First-principles data

r2SCAN predicts that Pt$_3$Cu$_3$In$_2$ [Pmmm, orthorhombic] has a volume per atom of 15.1 Å^3/atom.
r2SCAN gives LaY5Mg6 [Cmmm] a volume per atom of 28.3 Å^3/atom.
r2SCAN+U predicts that RaCoPoO$_6$ [C2, monoclinic] has a volume per atom of 15.8 Å^3/atom.
r2SCAN predicts that Ta2Pt3Se8 [Pbam] has a volume per atom of 23.4 Å^3/atom.
r2SCAN predicts that V$_3$W$_6$Cr$_2$ [C2/m, monoclinic] has a volume per atom of 14.6 Å^3/atom.
r2SCAN predicts that Rh$_5$IrS$_8$ [F$\bar{4}$3m, cubic] has a volume per atom of 16.8 Å^3/atom.
r2SCAN+U predicts that AgCu(SeO$_4$)$_2$ [P$\bar{1}$, triclinic] has a volume per atom of 13.3 Å^3/atom.
r2SCAN predicts that Na$_2$Cu$_2$MnS$_4$ [C2/m, monoclinic] has a volume per atom of 17.9 Å^3/atom.
r2SCAN predicts that YZr [Cmcm, orthorhombic] has a volume per atom of 27.9 Å^3/atom.
r2SCAN+U predicts that PbCoPtO6 [P-31c] has a volume per atom of 11.3 Å^3/atom.
r2SCAN+rVV10 gives C$_{14}$H$_{16}$MnN$_2$O$_6$ [P2$_1$/c, monoclinic] a volume per atom of 9.2 Å^3/atom.
r2SCAN+rVV10 gives NH4TlCl3 [P1] a volume per atom of 17.6 Å^3/atom.
r2SCAN predicts that LiYRuH$_6$ [F$\bar{4}$3m, cubic] has a volume per atom of 8.9 Å^3/atom.
r2SCAN+rVV10 gives ZnInGaTeS$_3$ [P1, triclinic] a volume per atom of 24.8 Å^3/atom.
r2SCAN+U gives TlCaUBr6 [P-31c] a volume per atom of 38.7 Å^3/atom.
r2SCAN predicts that SrYAg$_{10}$ [Pmmm, orthorhombic] has a volume per atom of 20.9 Å^3/atom.